Calculated properties

Crystal, Space group, Case, Functional, Remark, Result
an adlayer of SiH on Pt(111), -, 1.29 nm² cell, optB88-vdW//rev-vdW-DF2, "the surface itself rearranges; may be far too high, as forms that rebuild the surface were set aside", "average formation energy per adsorbate at a coverage of 7.8 nm⁻², relative to gas-phase SiH4 and H2 -1.76 eV"
CHC overlayer on tetragonal WSi2(112) with Si termination, -, slab cell with a surface area of 1.24 nm², r2SCAN+rVV10//rev-vdW-DF2, "not checked against measurements; the surface itself rearranges; a forced packing, past saturation", "average formation energy per adsorbate at a coverage of 13.7 nm⁻², relative to gas-phase CH4 and H2 4.23 eV; average formation energy per adsorbate at a coverage of 14.5 nm⁻², relative to gas-phase CH4 and H2 4.52 eV"
monoclinic zirconium(IV) oxide, -, "C_i center, charge +3, spin 1/2, about C1 symmetry, nucleus: Zr with 7 O at 2.02 to 2.37 Å, 4.56 Å from the atom with the most spin", DD-PBE0 on HSE06 geometries, this charge is never the stable one; the isotropic part lacks core polarization, ⁹¹Zr anisotropic hyperfine coupling constant b (A∥ = a + 2b) -0.96 MHz
α-trisilicon tetranitride, P31c, "B_N center, 2a site, CN = 3 (Si), d_avg = 1.73 Å", r2SCAN with HSE06 band edges, a charge may not be stable; the carriers may be the host's own, most positive stable charge state 2 e
C, Fd-3m, "Al on C's site next to interstitial H, charge 0, Cs symmetry, local vibrational mode: the highest of 2, an asymmetric C-H-Al stretch", HSE06 at r2SCAN's lattice, -, ω_harm 2891 cm^-1
zinc-blende carborundum, -, "Ca_C center, under the most favourable growth conditions for the dopant, Δμ_Ca = -0.63 eV and Δμ_C = -0.03 eV relative to the elemental phases", r2SCAN with HSE06 band edges, not converged with the cell's size; an unsure finite-size correction; not checked against measurements, defect formation energy at the valence band maximum (q = +4) 5.72 eV; defect formation energy at the valence band maximum (q = +3) 6.07 eV
the reaction CH3OH* → CH3* + OH* on Al-terminated RuAl(100), -, -, harmonic transition-state theory on r2SCAN+rVV10//rev-vdW-DF2, the same calculation in rev-vdW-DF2 missed its lab check on barriers; a structure isn't fully relaxed, "log10 k_f(200 °C) in s⁻¹ 6.3; log10 k_f(300 °C) in s⁻¹ 7.7; log10 k_f(400 °C) in s⁻¹ 8.8; log10 of the reverse rate constant in s⁻¹ at 300 °C, per site at unit coverages -7.1; base-10 logarithm of the reactive sticking coefficient at 300 °C -1.5"
amorphous phase of InGaZnO4 (3 K/ps quench), -, "O atom (bonded to 1 Ga and 3 Zn; 3.10 Å from the defect) at an O vacancy holding one H (charge -1; as H on metal; the missing O was bonded to 2 Ga and 1 Zn; nearest metals Ga at 1.6 Å, Zn at 1.7 Å, Ga at 2.1 Å, Ga at 3.1 Å and Zn at 3.5 Å)", LAK on r2SCAN geometries, "such values missed their lab check; a learned potential made the glass; it may ionize in a larger cell; metals trap two of the electrons, and in HSE06 such forms are almost never as stable as charge +1; the sign means little, as η is near 1", ¹⁷O C_Q 1.73 MHz
α-cristobalite SiO2(101) surface with 2.4 OSi(CH3)3 and 2.4 OH groups per nm², -, "surface C atom (bonded to 3 H, and to Cl of the adsorbate; 0.4 Å below the adsorbate-free surface's top heavy atom) beside reacted ClF3 (split into CH3Cl (with CH3 from the slab, with no bond to the surface), CH3F (with CH3 from the slab, with no bond to the surface) and 2 × F (on Si)), adsorbed at a surface density of 0.61 × 10¹⁴ per cm²", PBEsol ΔSCF on r2SCAN+rVV10 geometries, "its lab check passed, but had no case like this; one of several forms of this termination; other products may be lower", C 1s XPS peak position on a binding-energy scale zeroed at the adsorbate-free surface's vacuum level and calibrated with one measured line 290.81 eV
wurtzite GaN doped with 16.7% La on the cation sites, -, "ε = 0% (biaxial), (0001) film, Ga40La8N48 SQS supercell, collective wurtzite-to-wurtzite inversion via the layered-hexagonal geometry", DFT-PBEsol, the same calculation in r2SCAN+rVV10 missed its lab check; real films switch at far lower fields, "forward-switching intrinsic E_c, from the steepest gradient of the energy–polarization path 36.8 MV/cm; ideal coercive field from the steepest point of the switching energy profile, backward 37.2 MV/cm"
Mg in place of one Mo atom 1.4 Å below the Mo(100) surface, -, -, rev-vdW-DF2, this method missed its lab check on pure metals, "substitution energy E_sub (Mg on the Mo site, elemental solid reference states) 1.03 eV"
the aqueous cleavage of the Sc-O bond of Sc(OH)2(H2O)-OSc(OH)2(H2O) (a cluster model of Sc2O3) by H2O2 (keeping its O-O bond), -, "3 further explicit waters, etchant at 1 mol/L, an alternative to the lowest path found, a path on which the metal first binds the new group", ωB97M-V/C-PCM//B3LYP-D4, "this method missed its lab check; the metal has fewer neighbors than in many solids, so may react far more easily than its film; the metal may hold too few waters; ωB97M-V's barriers on metals are below measured ones; forms with a further bridge, which can be much lower, were left out", largest free energy barrier at 25 °C measured from the reactants or any preceding minimum 71.7 kJ mol⁻¹
"elementary step cyclo[C(CH3)(SiH3)CHCHCHCH]* → cyclo[C(CH3)(SiH2)CHCHCHCH]* + H* on ScSi(010) (Sc/Si termination, lattice parameters c < a < b)", -, -, RPBE//rev-vdW-DF2, not checked against measurements; the program warned about an electronic state, "surface reaction energy ΔE, each adsorbate in its own cell -0.20 eV"
amorphous Ga2O3 (a-Ga2O3), -, "O atom (neighbours Ga at 1.87 Å (which has 5 O), Ga at 1.96 Å (5 O), Ga at 1.97 Å (5 O)), pristine structure from quench run 2, 1 eV line broadening, absolute energy scale set by the measured peak of ZnO", r2SCAN with a full core hole, such values missed their lab check; a learned potential made the glass, "leading-edge position of the O K-edge XAS at σ_abs = 0.25 Mb 532.48 eV; center of gravity of the O K-edge absorption from 528 to 548 eV 538.98 eV; position of the 1st of 4 absorption peaks at the O K edge 534.0 eV; O K-edge absorption peak energy (2nd of 4 peaks) 538.1 eV; E_peak (O K-edge absorption, peak 3 of 4) 540.4 eV; energy of the 4th of 4 peaks in the oxygen K-edge X-ray absorption spectrum 545.5 eV"
gas-phase electron-impact dissociative ionization e + CF3CH2CHF2 → CF3CH2CHF⁺ + F + 2e, -, "parent molecule: 1,1,1,3,3-pentafluoropropane", PBE0-D3(BJ)//ωB97X-D3(BJ), -, minimum energy thermochemically required for the reaction at 0 K 13.46 eV
"TiN (100), bare", -, "bis(ethylcyclopentadienyl)ruthenium adsorbed on a full inhibitor layer of thiophene (bound by thiophene → C4H3S* + ½ H2; 3.9 per nm²), less one molecule per cell,, in-plane cell area 1.78 nm²", transition-state theory on r2SCAN+rVV10, not checked against measurements; with estimated vibrations, Arrhenius activation energy for molecular desorption (250 °C) 1.09 eV; log10(ν_des / s⁻¹) for desorption of the intact molecule at 250 °C 18.2; log10(k_des/s⁻¹) for molecular desorption at 150 °C 5.3; log10(k_des/s⁻¹) for molecular desorption at 250 °C 7.8; log10(k_des/s⁻¹) for molecular desorption at 350 °C 9.4
am-HfO2 with 6.7 F per nm² of surface, -, "reaction Hf(CH3)3* + F* → Hf vacancy + HfF(CH3)3(g) at a top Hf atom (originally bonded to 5 F and 1 O), 1.19 nm² slab cell", rev-vdW-DF2//r2SCAN+rVV10, "not checked against measurements; one patch of a glass that a learned potential made; the surface is metastable, as it has a lower form", energy cost of releasing the etch product from the surface into the gas phase 2.89 eV
"dissociative electron ionisation of isolated GeCl2(OH)2 (products: GeCl2(OH), OH⁺, 2 e⁻)", -, -, r2SCAN-D4//ωB97X-D3(BJ), not checked against measurements, minimum energy thermochemically required for the reaction at 0 K 17.05 eV
"heavily silicon-doped ZnO (P63mc, 2.78% of the zinc replaced, 1.2×10²¹ dopant atoms/cm³)", -, "r2SCAN cell size and shape kept as before doping, periodically spaced neutral dopants, local point group 3m", DFT-r2SCAN, not checked against measurements, average Si nearest-neighbor distance 1.663 Å; shortest distance from Si to an atom in its first coordination shell 1.662 Å; largest first-shell Si–neighbor separation 1.663 Å; displacement of the Si atom from its ideal lattice site 0.01 Å; mean nearest-neighbour distance at the substitution site in the pristine host 1.973 Å
oxidation of the Si–C bond in low-k OSG (modeled as a Si(OH)3-CH3 cluster) by H2O2 in water, -, multistep oxidation in 1 M etchant with 3 extra explicit solvent waters, LC-ωPBE-D3(BJ)/SMD//B3LYP-D4, "this method missed its lab check; in ωB97M-V/SMD it lies below a neighboring minimum, so is no barrier from that side", ΔG(separated reactants → TS1) for Si-O formation with 2 H transfers at 25 °C 98.5 kJ mol⁻¹
amorphous SiO2 on rutile SnO2(101), -, O atom (bonded to 1 Si at 1.62 Å and 2 Sn at 2.10 to 2.19 Å; at the interface) in a stack, HSE06 ΔSCF, atoms' shifts narrowly missed their lab check; one small model of the interface, core-level O 1s binding-energy shift (relative to the mean line inside the rutile SnO2) 0.76 eV
"NH2/H-terminated Si(100)-(2×1) (one of each per dimer, all NH2 on the same side of the dimer row)", -, "O atom (in CO; bonded to C; accepting an H bond from N) of reacted CO (turned into CH2NO (with NH2 from the slab, on Si)), adsorbed at a surface density of 0.85 × 10¹⁴ per cm²", PBEsol ΔSCF on r2SCAN+rVV10 geometries, "not checked against measurements; other products may be lower; less sure, as electrons probably drifted into a level that the hole pulls down", chemical shift ΔE_b of the oxygen 1s binding energy relative to oxygen bonded to carbon in CO vapour -7.71 eV
"ZrO2:Mn (Pca2₁, 6.25% cation-site substitution, 3.12% of O sites vacant for charge balance)", -, "zero stress, single Zr30Mn2O62 SQS, lowest-energy unconstrained switching path found, 32 f.u. reversed", r2SCAN+rVV10, -, volume per cation at the transition state 33.91 Å3; computed electronic band gap (at the transition state) 2.18 eV
the gas-phase reaction Sn(iPr-amd)2 → Sn(iPr-amd) + iPr-amd, -, "iPr-amd: N,N'-diisopropylacetamidinato", a collision-limit estimate on r2SCAN-D4//PBE0-D3(BJ), not checked against measurements, "log10(k∞,max/s⁻¹) at 200 °C -8.5; log10(k∞,max/s⁻¹) at 300 °C -3.1; log10(k∞,max/s⁻¹) at 400 °C 0.7"
an O vacancy near the interface of SiO2 on Si(001), -, "0.0 Å into the Si from interface 1, total charge 0, reaction: Si-Si + H2 → Si-H + H-Si", HISS, one path at one site in one model; the reactants have a lower arrangement; not checked against measurements, forward activation energy 1.64 eV
reaction SiOCH3* → CH3O* + Si* on Si-terminated HfSi(210) (axes b < c < a), -, -, harmonic transition-state theory on r2SCAN+rVV10//rev-vdW-DF2, the same calculation in rev-vdW-DF2 missed its lab check on barriers, "log10 k_f(200 °C) in s⁻¹ 8.2; log10 k_f(300 °C) in s⁻¹ 9.1; log10 k_f(400 °C) in s⁻¹ 9.8; log10 of the reverse rate constant in s⁻¹ at 300 °C, per site at unit coverages 5.3"
adsorbed RhCl(PF3)2 on Al/Rh-terminated RhAl(110), -, -, rev-vdW-DF2, "some starts fell apart, so it may be short-lived", shortest adsorbate-to-substrate Rh–Al bond distance 2.50 Å; shortest bond from adsorbate Rh to surface Rh 2.85 Å; shortest adsorbate-to-substrate Cl–Rh bond distance 2.43 Å; r(Rh–Cl) within the adsorbate 2.50 Å; r(Rh–P) within the adsorbate 2.21 Å; longest F-P bond length in the adsorbate 1.59 Å
"H-transfer step from adsorbed CH3CN to the Co(0001) surface, CH3CN* → CH2CN* + H*", -, -, r2SCAN+rVV10//rev-vdW-DF2, the same calculation in rev-vdW-DF2 missed its lab check, "forward barrier E_a,fwd, referenced to the adsorbed reactant 1.07 eV; transition-state energy referenced to the vapor-phase reactant -0.89 eV"
amorphous In-Ga oxide (In:Ga = 1:2), -, "Ga atom (bonded to 5 O; 3.18 Å from the defect) at an O vacancy holding two H (charge 0; as two H on metals; the missing O was bonded to 1 In and 2 Ga; nearest metals Ga at 1.9 Å, In at 2.4 Å, In at 3.1 Å, Ga at 3.3 Å and Ga at 3.4 Å)", DFT-r2SCAN, such values missed their lab check; a learned potential made the glass; includes a lasting rearrangement of the glass, nuclear quadrupole coupling constant C_Q of ⁷¹Ga -18.9 MHz; η_Q 0.38
argutite (germanium(IV) oxide), -, "Si_Ge center, charge state 0, defect concentration 1×10²⁰ cm⁻³, T = 300 K, within the RTA", HSE06 (partly with r2SCAN force constants) + T-matrix and Boltzmann transport, the same calculation in r2SCAN missed its lab check, phonon frequency at 50% cumulative lattice thermal conductivity 3.9 THz; phonon mean-free-path threshold below which 50% of heat conduction occurs 75 nm
gas-phase negative ion formation via e⁻ + TeO2Cl → TeO2⁻ + Cl, -, -, r2SCAN-D4//ωB97X-D3(BJ), not checked against measurements, minimum energy thermochemically required for the reaction at 0 K -0.86 eV
zinc-blende SiGe, F-43m, "S on Si's site, an ordered alloy, in its lowest form at each charge", DFT-HSE06, not checked against measurements, "(2+/+) charge transition level above the VBM 0.39 eV; pressure dependence of the (+2/+1) level above E_V, d(E_T − E_V)/dP -1 meV/GPa; rate of change with pressure of E_C − E_T for the (+2/+1) level -16 meV/GPa"